First-principles data

At the B1WC level, NaCsFrSb (P-3m1) shows a calculated smallest direct gap of 1.076 eV. At the r²SCAN+rVV10 level, SnMnCd (P4/nmm) (remark: not the ground state) shows a magnetic moment of 0.0 μB per atom. According to PBEsol+DMFT, MoW3N4 (Pmm2) has a calculated band gap of 0.0 eV. At the HSE06 level, V2MgP2O10 (C2/m) (+1% uniaxial deformation along [010]) shows a longest distance from V to its first shell of neighbours of 1.595 Å and a mean transverse strain of -0.185 %. At the optB88-vdW level, Bi2In (P6/mmm) shows a density of states within about 0.2 eV of the Fermi level of 0.526 states/eV per atom. According to v2-sregTM, MoCrC2 (P-6m2) has a density of states within about 0.2 eV of the Fermi level of 0.268 states/eV per atom and a mean Fermi velocity of 4.153 10⁵ m/s. According to PBEsol, Mg2PbCl6 (P-31m) has an onset of strong absorption (10 per μm) of 4.200 eV, a reflectance at 589 nm of 12.25 %, a refractive index at 589 nm of 2.077, an extinction coefficient at 589 nm of 0.000, a refractive index at 193 nm of 1.301 and an extinction coefficient at 193 nm of 0.765. According to WC, W5Ta4Ti (P4/mmm) has a density of states within about 0.2 eV of the Fermi level of 0.922 states/eV per atom.